w-CdSe with a 180° domain wall on (21-30), IDB* structure, kink-kink separation 2.5 cells, kink-mediated wall motion using the existing kinks, ε_biax = -3% (⊥ polar axis) / r2SCAN+rVV10 / mean bond length dav of Cd away from the domain wall 2.618 Å / ⟨d(Cd)⟩ at the DW 2.615 Å / average bond distance around Cd in the transition state of domain-wall migration 2.610 Å
w-CdS with a 180° domain wall on (21-30), IDB* structure, kink-kink separation 2.5 cells, kink-mediated wall motion using the existing kinks, ε_biax = -3% (⊥ polar axis) / r2SCAN+rVV10 / mean bond length dav of Cd away from the domain wall 2.511 Å / ⟨d(Cd)⟩ at the DW 2.507 Å / average bond distance around Cd in the transition state of domain-wall migration 2.501 Å
CdHfO3 perovskite, sp. gr. R3c, zero applied stress / r2SCAN+rVV10 (remark: not checked against measurements) / mean bond distance around Cd 2.302 Å / minimum Cd bond distance d_min 2.215 Å / ECoN(Cd) 5.1 / maximum Cd displacement from the ideal position 0.46 Å / mean bond distance around Hf 2.083 Å / minimum Hf bond distance d_min 2.051 Å
Cd-alloyed SrTiO3 perovskite with 1 Cd on the Sr sublattice per 4 formula units, stress-free, space group Cm / r2SCAN+rVV10 (remark: not checked against measurements) / mean bond distance around Cd 2.453 Å / minimum Cd bond distance d_min 2.299 Å / ECoN(Cd) 6.4 / maximum Cd displacement from the ideal position 0.07 Å / mean bond distance around Sr 2.663 Å / minimum Sr bond distance d_min 2.488 Å